Calculated properties

Q: What does r²SCAN give for the (0001) surface of FeCo4 in R-3m (4.0 Å film) (remark: doubtful: it includes the strain energy of another functional's geometry)?
A: The surface energy is 2.83 J/m2.